{"formula": "amorphous Zn51In36Sn13 oxide", "xc": "r²SCAN with HSE06's shift", "remark": "a learned potential made the glass", "real part of the refractive index at 633 nm": 2.143}
{"formula": "amorphous 46.2ZnO-33MgO-9.9Al2O3-11SnO2 (mol%)", "xc": "r²SCAN with HSE06's shift", "remark": "a learned potential made the glass", "real part of the refractive index at 633 nm": 1.850}